Simulation summary

crystal	space group	method	maximum magnetic moment on an individual atom [μ_B]	magnetization [T]	energetic preference for ferromagnetism over the lowest-lying alternative ordering [meV per magnetic atom]
monoclinic F2FeO6S2	#5	B3LYP	3.51	0.00	-2